Formula	Symmetry	experimental value	Theory	Result
CdI₄Li₂	R3m, no. 160	-	r2SCAN+rVV10	volume 33 Å³ per atom
CuF₄Ni	P2₁/c, no. 14	-	r²SCAN	largest atomic moment 1.70 μB; magnetisation 0.19 T; lead of parallel spins over the best other order -17 meV per magnetic atom
Cs₂FeO₄Sc	Pc, no. 7	-	r2SCAN+U	largest atomic moment 3.78 μB; magnetisation 0.00 T; lead of parallel spins over the best other order -3 meV per magnetic atom
Cu2PtCl6	R-3	-	r2SCAN+rVV10	calculated least direct gap 1.08 eV
AlLaMg (010) surface	Imma, no. 74	-	r²SCAN	surface energy 1.1 J/m²
NiMn2ReO6	R3	-	r2SCAN+U	density 6.88 g/cm³; energy above competing phases 59 meV/atom; states at Fermi level 0.29 per eV per atom
Li11Sn4	Pm-3m	-	r²SCAN	formation energy -0.3 eV per atom
ClNV	Pmmn, no. 59	-	r2SCAN+rVV10	density 3.60 g/cm³; energy above competing phases 110 meV/atom; cohesive energy 4.96 eV/atom; states at Fermi level 0.27 per eV per atom
boron phosphate	P1, no. 1	BPO4 (I-4): density 2.81 g/cm³	r²SCAN	density 2.81 g/cm³; energy above competing phases -180 meV/atom; cohesive energy 5.97 eV/atom
I₃SSbTe₄	P2₁/m, no. 11	-	HSE06	calculated band gap 1.2 eV
B₂Re₃U	P6/mmm, no. 191	-	r²SCAN	shear modulus 42 GPa; Young's modulus 121 GPa
RbNi2F6	Fd-3m	-	r2SCAN+U	largest atomic moment 1.45 μB; magnetisation 0.27 T; size of the spin polarisation at Fermi level 100 %; lead of parallel spins over the best other order 42 meV per magnetic atom
Fe₄K₂O₁₀U	R3, no. 146	-	r2SCAN+U	density 5.30 g/cm³; energy above competing phases 90 meV/atom
Cl₆K₂LiW	Fm3̄m, no. 225	-	r2SCAN+rVV10	net magnetic moment 0.0 μB per atom
CsRbTe	Pnma, no. 62	-	HSE06	calculated least direct gap 2.80 eV
MoTaTi₂	F4̄3m, no. 216	-	r2SCAN+rVV10	largest atomic moment 1.00 μB; magnetisation 0.38 T; size of the spin polarisation at Fermi level 30 %; lead of parallel spins over the best other order 49 meV per magnetic atom